Simulation summary

Ca3Ta2O8 [I41/a]; DFT (r2SCAN); bulk modulus B 130 GPa